Ca4Sb2N (I4/mmm), (100) surface, 4.7 Å film | r2SCAN+SOC | workfunction 3.91 eV
CaMg₃Cu₃ (P6₃/m, #176), (0001)-oriented surface, 8.4 Å slab | SG4 (remark: doubtful: it includes the strain energy of another functional's geometry) | surface energy 0.92 J m⁻²
Ba₉Ga₄ (I4/m, #87), (001)-oriented surface, 8.4 Å slab | DFT (PBEsol) | workfunction 2.46 eV
RbZnP (P6₃/mmc, #194), (11-20)-oriented surface, 10.1 Å slab | hybrid DFT (HSE06) | theoretical bandgap energy 1.83 eV
LaCu₂BiO₂Te₂ (P4mm, #99), Bi-site Sn (Sn_Bi), 1 out of 4 | hybrid DFT (HSE06) | theoretical largest gap near EF 0.866 eV | theoretical gap between the highest occupied and lowest unoccupied levels 0.000 eV
Y₃IrAl₃SnGe (P3, #143) | vdW-DF3-opt2 | DOS near EF (about ±0.4 eV) 0.300 states/eV per atom
A15 Cr₃Ge | PBEsol+DMFT | maximum PM-phase persistent d-shell moment 0.192 μB | largest instantaneous d-shell moment m_inst 1.961 μB
VPt₃ (Pm-3m, #221), Pt-site Mg (Mg_Pt), 16.7% Mg doping | AM05 | DOS near EF (about ±0.4 eV) 0.948 states/eV per atom | spin polarization near EF 71.59 % | net μ_spin per cell 4.056 μB | largest single-site spin moment (m_max) 1.766 μB
In₄SSeTe₄ (Cm, #8) | r2SCAN+D3(BJ) | unit-cell parameter a 19.78 Å | lattice parameter b 4.094 Å | lattice parameter c 7.278 Å | volumetric mass density 6.126 g/cc | average nearest-neighbor distance ⟨dNN⟩ 2.748 Å | angle between the a and c axes of the conventional cell 96.10 degrees
Co₅GaBC (Imm2, #44) | MACE-MPA-0 (machine-learned potential) | volume 9.6 Å3/atom
InGaZnO₄ (IGZO) (R3m, #160) | DSH | theoretical largest gap near EF 4.341 eV | theoretical gap between the highest occupied and lowest unoccupied levels 4.341 eV [expt.: InGaZnO4 (phase not stated): band gap = 3.4 eV]
Y2O2BrI (P4mm) | r2SCAN+D3(BJ) | unit-cell parameter a 3.877 Å | lattice parameter c 8.761 Å
In₅Ga₂AsSb₆ (Cm, #8), Ga-site Ge (Ge_Ga) (next to 1 As and 3 Sb), 1 out of 6 | DFT (PBEsol) (remark: doubtful) | substitution energy E_sub 0.67 eV
W₂AlInO₈ (C2/c, #15) | DFT (r2SCAN) | ΔHf -2.29 eV per atom
MgCd2HgSe4 (I-42m), Zn substituting for Hg, 1 in 5 | B3LYP | theoretical largest gap near EF 1.914 eV | theoretical gap between the highest occupied and lowest unoccupied levels 1.914 eV
Gd₂Cl₃ (gadolinium sesquichloride) (C2/m, #12), neutral Gd interstitial (Gdᵢ), 30-atom simulation cell, Cl-rich chemical potentials | DFT (r2SCAN) | energy of formation 6.87 eV